Simulation summary

B2 ScZn [Pm-3m, #221], (110) surface, film 7.0 angstroms in thickness by DFT-HSE06 -> theoretical band-gap energy 0.00 eV
niobium tin selenide (Nb6SnSe8) [P-3, #147], Br_Se (6-fold site), 1 out of 16 by MACE-MPA-0 (machine-learned potential) -> ΔE_sub 1.29 eV
magnesium oxide (MgO) [P63mc, #186], (11-20) surface, film 8.1 angstroms in thickness by DFT (LDA) -> conduction band minimum below the vacuum level 2.92 eV; vs expt.: MgO (Fm-3m): electron affinity 0.85 eV
La2Ir3AgGa4 [P-4m2], neutral La-on-Ga antisite (site 2 of 3), 30-atom cell by SOGGA -> density of states N(E) averaged over approximately EF ± 0.4 eV 0.619 states/eV per atom
Ge2Si5C [P3m1, #156], C_Si (q = 0) (site 4 of 5), supercell of 32 atoms by DFT-PBEsol -> density of states N(E) averaged over approximately EF ± 0.4 eV 0.116 states/eV per atom
In5As4Sb [Imm2, #44], (100) surface, film 4.4 angstroms in thickness by DFT-HSE06 -> theoretical Eg^dir 2.087 eV
MgMnPd14 intermetallic [P4/mmm, #123], V_Pd (q = 0) (site 1 of 5), supercell of 32 atoms by DFT-PBEsol (remark: doubtful) -> net μ_spin per cell 11.23 Bohr magnetons
Ag9Cu intermetallic [C2/m, #12], (110) surface, film 11.2 angstroms in thickness by DFT-HSE06 (remark: doubtful: it includes the strain energy of another functional's geometry) -> E_surf 0.95 J m⁻²
Sc2NS [P63/mmc, #194] by PET-MAD-S 1.6 (machine-learned potential) -> lowest zone-centre optic mode frequency (negative when imaginary) 131.4 cm-1
magnesium hafnium nitride (MgHf4N5) [I4/m, #87] by DFT-PBEsol -> density of states N(E) averaged over approximately EF ± 0.4 eV 0.203 states/eV per atom
barium tungsten oxide (BaWO4) [C2/c, #15], Nb_W, 1 out of 4 by DFT-PBEsol (remark: doubtful: it relaxed to a cell whose proportions differ from the given one's by over 8%) -> net μ_spin per cell 1 Bohr magnetons, largest local magnetic moment (spin contribution) 0.166 Bohr magnetons
tantalum tungsten tin sulfide (Ta2WSnS8) [P1, #1], N_S (site 4 of 8), 1 out of 16 by DFT-HSE06 (remark: doubtful: it includes the strain energy of another functional's geometry) -> ΔE_sub 0.59 eV
In5Cl3I2 [C2/m], (100) surface, 6.3 Å film by DFT-r2SCAN -> conduction band minimum below the vacuum level 2.84 eV
vanadium molybdenum boride (V2MoB6) [P6/mmm, #191], Vac_V (q = 0), supercell of 54 atoms by r²SCAN-L -> density of states N(E) averaged over approximately EF ± 0.4 eV 0.416 states/eV per atom
hexagonal Nb5Ge3 by DFT (LDA) -> density of states N(E) averaged over approximately EF ± 0.4 eV 0.751 states/eV per atom
VWRu, (100) film, about 8 Å thick, with Os for the outermost Ru by DFT (LDA) -> WF 3.83 eV
strontium gallium aluminum selenide (SrGaAlSe4) [P4/nbm, #125] by PET-OMat-S (machine-learned potential) -> elastic stiffness coefficient c44 15.36 GPa, Poisson's ratio νH in the Hill approximation 0.246, polycrystalline longitudinal sound velocity 3.324 km/s, S-wave velocity of the polycrystalline material 1.930 km/s, ΘD (elastic) 210.6 K
Li4OBr2 [I4/mmm, #139], (100) surface, film 9.7 angstroms in thickness by rMS-RPBEl (remark: doubtful: it includes the strain energy of another functional's geometry) -> E_surf 0.26 J m⁻²
stishovite (SiO2), (100) surface, film 4.2 angstroms in thickness by DFT-PBEsol -> E_vac − E_VBM 8.90 eV; vs expt.: SiO2 (amorphous): ionisation energy 9.4 eV
NbMnRuIr intermetallic [F-43m, #216] by PBEsol+DMFT -> long-time d-shell moment in the paramagnet (maximum over sites) 3.898 Bohr magnetons, largest unscreened (instantaneous) d-shell local moment 4.006 Bohr magnetons
GeSi3 [I-42d, #122], (110) surface, H-capped slab of thickness 3.9 Å by LAK -> theoretical band-gap energy 2.69 eV
Ni2CuAl3 [P21/m], neutral Cu-on-Ni antisite (site 2 of 2), 24-atom cell, from the pure elements by AM05 (remark: doubtful: it includes the strain energy of another functional's geometry) -> formation energy 0.95 eV
PdAu3Cu2In3 intermetallic [P-62m, #189], V_In (q = 0), supercell of 27 atoms by r²SCAN+SOC -> density of states N(E) averaged over approximately EF ± 0.4 eV 0.308 states/eV per atom
cobalt nickel boride (CoNi3B4) [Cm, #8] by DFT-PBEsol -> ΔHf -0.33 eV per atom